Calculated properties

r²SCAN+SOC gives BiIn2Au2Sb [P-4m2] (+3% (001) biaxial strain, out-of-plane dimension fixed) a density of states within about 0.2 eV of the Fermi energy of 0.405 states/eV per atom, a strain energy per atom of 21.45 meV per atom and a mean biaxial stress (tension positive) of 4.023 GPa.
HSE06 predicts that MgPb4Se2Te3 [R3m] has a ΔH_f of -0.62 eV/atom.
r2SCAN gives LuFrSe2 [R-3m] ((10-10) plane strained biaxially by -0.8%) a cell length a of 4.183 angstrom, a unit-cell parameter c of 25.29 angstrom, a volumetric mass density of 7.275 g/cc, an avg. NN distance r_NN of 3.032 angstrom, a shortest Lu–neighbor distance in the first coordination shell of 2.835 angstrom and a distance from Lu to its farthest first-shell neighbor of 2.851 angstrom.
HSE06+D3(BJ) predicts that V2HfS4Se2 [P-3m1] (fixed HfZr2S4Se2 cell) has a calculated energy band gap of 0.00 eV.
PBEsol predicts that Hg3SeTe2 [P3m1] (remark: metallic, and in good metals electrons carry most of the heat; the lattice part leaves out scattering by electrons, so may be too high) has a lowest ω_opt(Γ) (< 0 if imaginary) of 18.45 1/cm, an orientation-averaged phonon thermal conductivity at 300 K of 1.330 W m⁻¹ K⁻¹, an in-plane (⊥ c) lattice thermal conductivity at 300 K of 1.300 W m⁻¹ K⁻¹, a κ_L,c(300 K) of 1.389 W m⁻¹ K⁻¹ and an average κ_L at 300 K (isotopically pure) of 1.332 W m⁻¹ K⁻¹.
PBEsol gives C [Fd-3m] (+1.5% biaxial strain in the (110) plane) a strain energy per atom of 9.369 meV per atom and a mean biaxial stress (tension positive) of 17.69 GPa.
HSE06 predicts that TiGe [P213] has a ΔH_f of -0.48 eV/atom.
WC predicts that GaRb2H5 [I4mm] (remark: without LO-TO splitting) has a maximum zone-center phonon frequency (no LO-TO splitting) of 1678 1/cm.
HISS predicts that Ga2Ag3Ca [Cmmm] (+2% (001) biaxial strain, out-of-plane dimension fixed) has a density of states within about 0.2 eV of the Fermi energy of 0.271 states/eV per atom and a mean biaxial stress (tension positive) of 2.703 GPa.
GW (G0W0@r²SCAN) predicts that HgCu2SiSe2Te2 [C2] has a calculated direct band gap of 0.414 eV.
r2SCAN gives Pt3AlTa [Cmcm] (fixed TaAlRu3 cell) an avg. NN distance r_NN of 2.559 angstrom and a d_avg (Pt site to first-shell neighbours) of 2.810 angstrom.
WC gives NaCs2AsBr2Cl4 [I4/mmm] (remark: doubtful: the cell and its end members may not have kept one structure) a mixing enthalpy with respect to Fm-3m Cs2NaAsBr6 and Fm-3m Cs2NaAsCl6 of 6.081 meV per atom.
SCAN+rVV10 gives MgK2RbCsAs2 [R3m] a hole effective mass m_h* harmonically averaged over directions of 1.709 m₀.
HSE06 gives AuCuTe2 [P3m1] a mean atomic volume of 27.2 Å3/atom.
SevenNet-0 (machine-learned potential) predicts that Cd3Ir2Ag [P4/mmm] has an ω_max(Γ) of the simulation cell of 169.9 1/cm.
r2SCAN predicts that ordered MgS0.6Se0.4 [Cm] has a ΔH_f of -1.58 eV/atom.